Q: What does HSE06 give for the (101) surface of Cu2FeSnS4 (I-42m) (ending in half a plane of Sn over S, from the bulk band edges)?
A: The valence band maximum below the vacuum level is 6.0 eV.

Task: estimate the r2SCAN with HSE06 band edges result for an interstitial lithium atom in O₂₅P₆Si₅ (R3̄) (growth conditions giving the lowest defect formation energy) (remark: further charges may be stable).
Answer: energy of formation for net charge +1 with the electron chemical potential at the VBM -2.75 eV

Task: estimate the r2SCAN result for a (111)-oriented Al₁₆Ir₇Ti₆ surface (Fm3̄m) (3 Ti termination above 3 Al).
Answer: vacuum work function 4.1 eV

Task: estimate the r2SCAN+rVV10 result for the (001) surface of SnS (P212121) (ending in Sn over 2 S and, on the other side, ending in S over Sn).
Answer: surface energy averaged over both terminations 0.38 J m⁻² and average of the principal surface stresses (mean of both faces, tension positive) 0.0 N/m

Task: estimate the r2SCAN+rVV10 result for a (001)-oriented BaHfTe₃ surface (Pnma) (Te termination above Ba, from the bulk band edges).
Answer: electron affinity 4.0 eV

Q: What does r2SCAN with HSE06 band edges give for an interstitial copper atom in beta-F₃Y (remark: further charges may be stable)?
A: The no. of unpaired e⁻ (charge +3) is 2, the no. of unpaired e⁻ (charge +2) is 1, the no. of unpaired e⁻ (charge +1) is 0.00 and the no. of unpaired e⁻ (charge -1) is 0.00.

Q: What does DD-RSH-CAM give for a phosphorus substitutional on selenium in Ga₇Se₁₀ (R32) (18f site at (0.03, 0.47, 0.39)) (remark: further charges may be stable)?
A: The (+1/-1) CTL above the VBM is 0.80 eV and the (+1/-1) CTL below the CBM is 2.20 eV.

Task: estimate the r2SCAN+rVV10 result for a (001)-oriented TaTe₂ surface (C2/m) (2 Te termination above Ta).
Answer: cleavage energy E_cl 22.1 meV/Å² and direction-averaged surface stress (tensile positive) 0.1 N/m

Task: estimate the r2SCAN with HSE06 band edges result for O vacancy in Tm3B5O12 (Pmna) (site 4h at 0 0.24 0.93) (remark: further charges may be stable).
Answer: no. of unpaired e⁻ (charge +2) 0.00, no. of unpaired e⁻ (charge 0) 0.00 and no. of unpaired e⁻ (charge -1) 1

Task: estimate the r2SCAN result for a (001)-oriented CoMn₂Sn surface (Imm2) (MnSn termination above Co and, on the other side, Mn termination above Co).
Answer: surface energy averaged over both terminations 1.31 J m⁻² and average of the principal surface stresses (mean of both faces, tension positive) 1.2 N/m

Q: What does r2SCAN with HSE06 band edges give for an interstitial hydrogen atom in half-Heusler FeNbSb (growth conditions giving the lowest defect formation energy)?
A: The energy of formation for net charge +1 with the electron chemical potential at the VBM is 0.61 eV, the energy of formation for net charge 0 with the electron chemical potential at the VBM is 1.87 eV and the energy of formation for net charge -1 with the electron chemical potential at the VBM is 3.36 eV.

Task: estimate the HSE06 result for the magnesium-fluorine pair (Mg_Si–F_O) in alpha-quartz O₂Si (P3₂21) (remark: the host may rearrange around F_O–Mg_Si(+2); the host may rearrange around Mg_Si(+1); a lower state of Mg_Si(+1) may be missing).
Answer: E_b (energy cost of separating the pair) for F_O• + Mg_Si• ⇌ (F_O–Mg_Si)•• 1.47 eV